{"compound": "Pd7Se2", "space_group": "P2_1/c", "system": "(10-4) slab, terminated by Se over 2 Pd", "method": "r2SCAN", "workfunction [eV]": 5.0}
{"compound": "chalcopyrite-type zinc tin antimonide", "system": "interstitial hydrogen atom", "method": "r2SCAN+rVV10 with HSE06 band edges", "(+/−) defect level above the top of the valence band [eV]": 0.34, "(+/−) defect level below the bottom of the conduction band [eV]": 0.23}
{"compound": "As3SbSe6", "space_group": "P2_1/m", "system": "nickel at the arsenic position, site 2e at 0.59 0.25 0.63", "method": "r2SCAN+rVV10 with HSE06 band edges", "number of singly occupied orbitals in the +1 charge state": 0.00, "number of singly occupied orbitals in the 0 charge state": 1, "number of singly occupied orbitals in the -1 charge state": 2, "number of singly occupied orbitals in the -3 charge state": 0.00}
{"compound": "argyrodite-type Ag7S6Ta", "space_group": "Pc", "system": "iron at the tantalum position", "method": "r2SCAN with HSE06 band edges", "number of singly occupied orbitals in the +1 charge state": 2, "number of singly occupied orbitals in the 0 charge state": 3, "number of singly occupied orbitals in the -1 charge state": 4, "number of singly occupied orbitals in the -2 charge state": 5}
{"compound": "AlB3Ba3O9", "space_group": "R-3", "system": "fluorine at the oxygen position, site 18f at 0.02 0.26 0.19, in the growth that favours it most", "method": "r2SCAN with HSE06 band edges", "E_f(q = +1, E_F = E_VBM) [eV]": -2.41}
{"compound": "double perovskite Ca2INaO6", "system": "sodium-on-calcium antisite defect", "method": "r2SCAN with HSE06 band edges", "remark": "further charges may be stable", "(0/−) defect level above the top of the valence band [eV]": 1.48, "(0/−) defect level below the bottom of the conduction band [eV]": 3.41}
{"compound": "NixFe1−xWO4 (x = 0.25)", "space_group": "P2/c", "system": "disordered solid solution", "method": "r2SCAN+U", "average Ni–O nearest-neighbor distance [angstrom]": 2.08, "average Fe–O nearest-neighbor distance [angstrom]": 2.12}
{"compound": "HZO", "space_group": "Pc", "system": "defect pair of silicon at the hafnium position and aluminum at the hafnium position, an ordered alloy", "method": "HSE06", "remark": "some electrons of Al_Hf–Si_Hf(-3) may be the host's own", "(−/3−) defect level above the top of the valence band [eV]": 5.08, "(−/3−) defect level below the bottom of the conduction band [eV]": 0.51}
{"compound": "Ba2O6PtZr", "space_group": "Fm-3m", "system": "platinum-on-zirconium antisite defect", "method": "r2SCAN with HSE06 band edges", "remark": "further charges may be stable", "(2−/3−) defect level above the top of the valence band [eV]": 2.71, "(2−/3−) defect level below the bottom of the conduction band [eV]": 0.60}
{"compound": "InMg2N4P", "space_group": "Pmn2_1", "system": "zinc at the indium position, in equilibrium with the phases into which the crystal would decompose", "method": "r2SCAN with HSE06 band edges", "remark": "further charges may be stable", "formation energy (E_F = E_g/2) [eV]": 0.73}
{"compound": "CrF6Sc", "space_group": "Fm-3m", "system": "(110) slab, terminated by half a plane of F over ScCrF2", "method": "r2SCAN+U", "Cr magnetic moment (topmost sites, within atomic spheres) [Bohr magnetons]": 2.25}
{"compound": "beta-Ga2O3", "space_group": "C2/m", "system": "Fe on Ga's site next to Ge on Ga's site", "method": "PBE0", "binding energy of the complex (positive if bound) for Fe_Ga⁺ + Ge_Ga⁺ ⇌ (Fe_Ga–Ge_Ga)²⁺ [eV]": -0.26, "binding energy of the complex (positive if bound) for Fe_Ga⁰ + Ge_Ga⁺ ⇌ (Fe_Ga–Ge_Ga)⁺ [eV]": 0.02, "binding energy of the complex (positive if bound) for Fe_Ga⁻ + Ge_Ga⁺ ⇌ (Fe_Ga–Ge_Ga)⁰ [eV]": 0.48}